First-principles data

| Formula | Symmetry | Method | Lowest zone-centre optic mode frequency (negative when imaginary) [cm-1] | Phonon-limited basal-plane resistivity at room temperature [μΩ-cm] | Phonon resistivity ρ_ph parallel to c at room temperature [μΩ-cm] | Electron-phonon coupling strength λ | Electronic mean free path ℓ at room temperature [nm] |
|---|---|---|---|---|---|---|---|
| Cu2GaIn3 | P-4m2 | PBEsol | 67.64 | 6.070 | 6.414 | 0.365 | 15.69 |